Simulation summary

## non-crystalline InGaZnO4 formed by cooling at 270 kelvin per picosecond, O atom (bonded to 3 In and 1 Zn; 3.07 Å from the defect) at an O vacancy (charge 0; the missing O was bonded to 2 In, 1 Ga and 1 Zn; nearest metals Ga at 1.6 Å, In at 1.9 Å, Zn at 2.0 Å, In at 2.3 Å and In at 3.6 Å)
LAK on r²SCAN geometries results
remark: such values missed their lab check; a learned potential made the glass
¹⁷O quadrupole coupling C_Q (eQV_zz/h): 3.23 MHz

## O vacancy in amorphous In–Ga–Zn–O with a cation ratio In:Ga:Zn of 1:3:6, 154-atom supercell, sample 7, EF at the CBM, referenced to ½O2
HSE06 results
remark: a learned potential made the glass; not checked against measurements
formation energy of the most favorable site in the +2 charge state: 2.85 eV
formation energy of the most favorable site in the 0 charge state: 2.38 eV